Simulation summary

r²SCAN run on Ag2TaSbO6 in Imma finished: B0 = 146 GPa
r2SCAN+rVV10 run on Bi2IrVTe6 in C2/m finished: total magnetic moment per atom = 0.00 μB per atom
HSE run on Ba3CeNi2O9 in P63/mmc finished: ΔEf = -2.21 eV per atom
r²SCAN run on YCuS2 in P3m1, element: Cu (remark: may include the filling of a band) finished: binding energy Eb of the least strongly bound copper atom = 0.69 eV
r²SCAN run on Cu2RuO5 in P-1 finished: total magnetic moment per atom = 0.01 μB per atom
r²SCAN run on CsPt2In in C2/c, (1 1 -2) facet finished: surface formation energy = 0.27 J/m2
G0W0 with spin-orbit coupling run on AgTaS3 in P31 finished: calculated bandgap = 1.57 eV
r²SCAN run on SmTc2Si2 in I4/mmm, (112) surface finished: E_vac − EF = 4.20 eV
GGA-PBEsol run on CaFeAs2 in P21/m finished: B0 = 68 GPa
r2SCAN+rVV10 run on Cs2Ba3Bi4 in P21/c, (1 1 0) facet (remark: may be polar) finished: surface formation energy = 0.52 J/m2
r²SCAN run on VCo2Ir in P4/mmm finished: ρ = 12.45 g/cc, energy above the convex hull of competing phases = 79 meV/atom, cohesive energy = 5.54 eV per atom, DOS at the Fermi level = 0.64 per eV per atom
r2SCAN+rVV10 run on Fe2SBr2 in Pnma finished: calculated bandgap = 1.05 eV
r2SCAN+rVV10 run on Mn2Sc2S5 in Cm finished: maximum local magnetic moment = 4.31 μ_B, Js = 0.00 T, E(lowest non-FM order) − E(FM) = -51 meV per magnetic atom
r²SCAN run on CaCoBH in P4/nmm finished: V/N = 12.5 Å^3/atom
r²SCAN run on CoVWN4 in Pmma finished: ΔEf = -0.19 eV per atom
r²SCAN run on Sr2Lu2O5 in P21/m finished: V/N = 14.7 Å^3/atom